Computed values

crystal; space group; system; functional; result
Mg2Zn2Se3Te; C2; on the lattice of Cd2Zn2Se3Te; GGA-PBEsol; "average nearest-neighbor distance 2.523 angstrom; ⟨d⟩ from the Mg site to its 4 NNs 2.648 angstrom"
WMoS₃Te; P3m1, trigonal; in the unit cell of WVS₃Te; r²SCAN+D3(BJ); "average nearest-neighbor distance 2.465 angstrom; ⟨d⟩ from the Mo site to its 6 NNs 2.425 angstrom"
InGa₅B₂P₈; R3m, rhombohedral; in the unit cell of InGa₅B₂As₈; r²SCAN; "average nearest-neighbor distance 2.309 angstrom; mean first-shell distance at the P site 2.395 angstrom"
ZrTiNi2Cu2In2; P-4m2; on the lattice of ZrTiPd2Cu2In2; r²SCAN; "average nearest-neighbor distance 2.743 angstrom; ⟨d⟩ from the Ni site to its 14 NNs 2.958 angstrom"